According to HSE06, ordered Al0.5In0.5P0.25As0.75 (#12) (ε_biax = +3.6% in the (001) plane, all other strains zero) has a density of states within about 0.2 eV of the Fermi energy of 0.319 states/eV per atom, a strain energy per atom of 27.63 meV per atom and an average in-plane stress (tensile positive) of 5.541 GPa.